Crystal & Space group & Case & Functional & Remark & Result \\
\hline
LaHf2TaO8 & I-4 & - & HSE06@PBE & - & calculated band gap 5.86 eV \\
Sn2Hg3Zn3S8 & P3m1 & - & PET-OMAD-S (machine-learned potential) & without LO-TO splitting & highest zone-center phonon 323 cm⁻¹ \\
ordered ZnSe0.5Te0.5 & P3m1 & +1% biaxial strain in the (10-10) plane & PET-OMAD-S (machine-learned potential) & - & energy relative to the unstrained cell 1.582 meV/atom; mean in-plane stress, positive in tension 0.991 GPa \\
SiGeP2O & P2_1 & +0.5% biaxial strain in the (010) plane & GGA-PBEsol & - & electron effective mass 0.37 electron masses \\